First-principles data

HISS predicts that the Ag_Ga defect in wurtzite GaN (net spin 2 μB at charge 0 and 1 μB at charge -1) (remark: from an extrapolated curve; such barriers missed their lab check, and real ones can be far lower) has a classical capture barrier from the configuration-coordinate curves (electron capture at charge 0) of 2.26 eV and a classical capture barrier from the configuration-coordinate curves (hole capture at charge -1) of 0.67 eV.